Simulation summary

- Cd5HgS3TeSe2 (Cm), -2.4% biaxial strain in the (001) plane: GW (G₀W₀@r²SCAN) computed minimum vertical band gap 1.034 eV
- Ba₂OPo (P4/nmm): RS-DDH computed minimum vertical band gap 2.669 eV
- AsSBr (P-1): vdW-DF (remark: doubtful: the cells may differ in a second way, such as a distortion that only some of them made, so their differences needn't come from the stated change) computed minimum vertical band gap 1.536 eV
- SnPt2SSe5 (P3m1), -3.6% biaxial strain in the (0001) plane, other dimensions held: HSE06+D3 computed minimum vertical band gap 1.524 eV, total energy per atom referenced to zero strain 39.76 meV per atom, mean in-plane normal stress in the tension-positive convention -8.432 GPa
- C₂H₇N₃Se₂ (P1̄): r²SCAN+D3(BJ) computed minimum vertical band gap 1.249 eV
- ordered WS₀.₅SeTe₀.₅ (P3m1), +0.8% (0001) biaxial strain: evGW0@r²SCAN computed minimum vertical band gap 1.325 eV
- PdS₆Br₂ (P1̄), +1% strain along [001], no Poisson relaxation: r²SCAN+rVV10 computed minimum vertical band gap 1.212 eV
- tetragonal scheelite bismuth orthovanadate: DFT (LDA) computed minimum vertical band gap 2.230 eV